crystal; system; method; remark; length of the shortest adsorbate-to-surface P-Rh bond [Å]
PCl₃(ads) on clean Rh(111); adsorbed without dissociation, 1.01/nm²; rev-vdW-DF2; at best metastable, as a reacted form is lower in r2SCAN+rVV10; 2.13